| Crystal | System | Functional | Wiberg bond order between the central Ge and the leaving F | IAO partial charge of the central Ge [e] | IAO charge q(F) of the leaving atom [e] |
|---|---|---|---|---|---|
| first intermediate in the aqueous cleavage of the Ge-F bond of Ge(OH)3-F by water | 3 further explicit waters, in pure water, associative path; at this point: adduct | ωB97M-V/SMD//B3LYP-D4 | 0.50 | 1.78 | -0.64 |